{"compound": "α-cristobalite SiO2(101) with 4.9 single silanols per nm²", "system": "N atom (in C8H18MoN2; bonded to C and Mo; accepting an H bond from O; one of 2 alike) of the adsorbed product of the step O-Mo(NtBu)2(NMe2)* + H → O-Mo(NtBu)2* + HNMe2 (earlier: Mo(NtBu)2(NMe2)2 binds at O-H and loses NMe2 as HNMe2), coverage 0.61 per nm²", "method": "HSE06 ΔSCF on r2SCAN+rVV10 geometries", "remark": "not checked against measurements; the product may have lower forms", "core-level N 1s binding-energy shift (relative to N bonded to C and Mo in gaseous Mo(NtBu)2(NMe2)2) [eV]": 0.74}